monoclinic HfO2(-111) hydroxylated to 2.3 bridged and 2.3 terminal OH groups/nm², O atom (bonded to C) of intact adsorbed RuCpEt(CO)2, at a coverage of 0.76/nm²
functional: r2SCAN+rVV10
bond length d(O-C): 1.15 Å
vertical distance above the highest heavy atom of the adsorbate-free surface: 4.0 Å